With DFT-PBEsol, we obtain for a kink along the alternating A/B close-packed steps between (0001) terraces of ruthenium (Ru) (space group P6<sub>3</sub>/mmc, no. 194) (unreconstructed, from the vicinal (-1 4 -3 25) surface with kinks 9.4 Å apart and terraces 8.3 Å wide, mean of the A and B steps, mean over the Ru atoms with 8 neighbours within 3.15 Å) a displacement Δz from the ideal bulk site along the outward normal of the vicinal surface of -0.11 Å, a mean bond strain with respect to the bulk crystal of -1.8 % and an ε<sub>d</sub> − E<sub>F</sub> (occupied states only) of -2.67 eV.
Calculations on the bismuth–vacancy pair (VSi–BiSi) in diamond cubic silicon (space group Fd-3m, no. 227) (net spin 1 μB at charge 0 and 2 μB at charge -1) with HISS (remark: the spin is unsure; may be a broken-symmetry spin state; such values missed their lab check) yield an E<sub>em</sub> for electron capture at q = 0 (vertical, if radiative) of 0.22 eV, a vertical optical transition energy for electron ionization at q = -1 of 0.48 eV, a vertical emission energy for radiative hole capture at charge state -1 of 0.94 eV and a vertical optical ionization energy, hole to the valence band, initial charge state 0 of 1.20 eV.
Calculations on the gas-phase dissociative ionization e⁻ + SnMeBr3 → SnBr3 + CH3⁺ + 2 e⁻ with r2SCAN-D4//ωB97X-D3(BJ) (remark: not checked against measurements) yield a thermodynamic threshold energy at 0 K of 12.62 eV.
Calculations on O interstitial near the amorphous SiO<sub>2</sub>/amorphous InGaZnO<sub>4</sub> interface (1.6 Å into the amorphous SiO2 from interface 2, bonded to 2 O at charge +2, bonded to 2 Si at charge -2) with DFT-HSE06 (remark: one site in one model; its depth differs with its charge) yield a net magnetic moment (spin only) in charge state +2 of 0.00 Bohr magnetons, a shortest bond length of the O atom, to O, charge state +2 of 1.411 Å and a net atomic charge on the O atom from IAO population analysis, charge state +2 of 0.07 e.
With PBEsol + transition-state theory with r2SCAN vibrations, we obtain for a single Al vacancy on CuAl(001) (C2/m structure, Al/Cu termination) (ideal cut, lowest-energy termination, cell with β = 125°) (remark: the same calculation in r2SCAN missed its lab check on pure metals' adatoms; its lowest form is Cu vacancy plus Cu on Al's site) a decimal logarithm of the defect diffusivity in cm²/s for surface migration along [0-10] at 300 °C of -10.3, a log10(δD_s / cm³ s⁻¹) at 100 °C along [0-10], stoichiometric crystal of -34.4, a log10(δD_s / cm³ s⁻¹) at 300 °C along [0-10], stoichiometric crystal of -25.6 and a log10(δD_s / cm³ s⁻¹) at 400 °C along [0-10], stoichiometric crystal of -23.2.
With LDA on rescaled PBEsol geometries, we obtain for the step along [011] on the Al-terminated (100) surface of nickel monoaluminide (NiAl) (space group Pm-3m, no. 221) (unreconstructed, one layer high, from the vicinal (6 -1 1) surface with terraces 12.2 Å wide, third lowest-energy edge termination in PBEsol at midway chemical potentials, whose least coordinated atom is Al with 4 neighbours, with 1 more Al atom per period than the crystal and its terraces would have) (remark: rough, as it depends on the slab's thickness; such dipoles came out smaller than the few measured ones) a step dipole moment per repeat unit (positive when it reduces the work function) of -0.189 D.
With PBE0-D3(BJ)//ωB97X-D3(BJ), we obtain for the gas-phase dissociative electron attachment e⁻ + SiCl2(OSiMe3) → SiCl2⁻ + OSiMe3 (remark: not checked against measurements) a thermodynamic threshold energy at 0 K of 2.60 eV.
With PBE0-D3(BJ)//ωB97X-D3(BJ), we obtain for the product-side complex on the gas-phase ligand-exchange pathway from Ir(CH<sub>2</sub>CHCH<sub>2</sub>)(CO)<sub>3</sub> + Si<sub>2</sub>H<sub>6</sub> to IrH(CO)<sub>3</sub> + CH<sub>2</sub>CHCH<sub>2</sub>SiH<sub>2</sub>SiH<sub>3</sub> (singlet) (remark: not checked against measurements) an enthalpy at 298 K with respect to the infinitely separated reactants of -74.5 kJ/mol.